First-principles data

Formula & Symmetry & Case & Method & Result \\
\hline
Rb2MgCl2Br2 & I4/mmm & (001) surface, 8.4 Å film & SCAN & theoretical min. direct gap 5.302 eV \\
Rb2PdBr4Cl2 & I4/mmm & (101) surface, 17.6 Å film & DFT-LDA & theoretical min. direct gap 0.776 eV \\
K1 Sb1 Sr1 & P6$_3$/mmc & - & r²SCAN+D3(BJ)-ATM+SOC & theoretical min. direct gap 1.024 eV \\
I2 Sr1 & R$\bar{3}$m & isolated sheet, 1L nanosheet & HISS & theoretical min. direct gap 5.998 eV; harmonic mean of the directional hole effective masses 0.740 m₀ \\